First-principles data

| Compound | Space group | System | Theory | Remark | Substitution energy [eV] |
|---|---|---|---|---|---|
| GaVC2 | P3m1 | Ge substituting for Ga (4-fold site), 1 in 8 | DFT (LDA) | doubtful: it includes the strain energy of another functional's geometry | -0.5 |
| O3-type CrNaS2 | R-3m | I_{S} center, on 1 of 14 sublattice sites | DFT (r2SCAN) | - | 1.9 |
| Ge2SbAuTe5 | P3m1 | Br_{Te} center (next to 6 Ge), on 1 of 20 sublattice sites | DFT (r2SCAN) | doubtful: it includes the strain energy of another functional's geometry | -1.0 |
| CuAu-I ordered GaInAs2 | - | Si_{Ga} center, on 1 of 8 sublattice sites | revPBE+D3(BJ) | doubtful: it includes the strain energy of another functional's geometry | 1.3 |
| GaInPSb | P3m1 | Si_{P} center (next to 1 Ga and 3 In), on 1 of 8 sublattice sites | DFT-PBEsol | - | 1.0 |
| Al10WNb | P312 | Si_{Al} center (site 2 of 5), on 1 of 30 sublattice sites | PET-MAD-S 1.6 (machine-learned potential) | - | 0.4 |
| orthorhombic tridymite (SiO2) | C2221 | Ga_{Si} center, on 1 of 12 sublattice sites | DFT-PBEsol | - | 5.8 |
| InAgI4 | P-3m1 | S_{I} center (site 3 of 4), on 1 of 24 sublattice sites | DFT (LDA) | doubtful: it includes the strain energy of another functional's geometry | 0.4 |
| Ga2In2Se3Te | P3m1 | Cd_{Ga} center (next to 1 In and 3 Se), on 1 of 8 sublattice sites | vdW-DF-cx | doubtful: it includes the strain energy of another functional's geometry | 0.4 |
| RuLaSi | P4/nmm | Sb_{Si} center, on 1 of 8 sublattice sites | TPSS | doubtful: it includes the strain energy of another functional's geometry | 0.3 |
| γ-Zn11Ir2 | - | Ru_{Ir} center, on 1 of 4 sublattice sites | PW91 | doubtful: it includes the strain energy of another functional's geometry | 0.7 |
| AlGa3AsP2Sb | Aem2 | Si_{Al} center, on 1 of 4 sublattice sites | r2SCAN+SOC | doubtful: it includes the strain energy of another functional's geometry | 2.1 |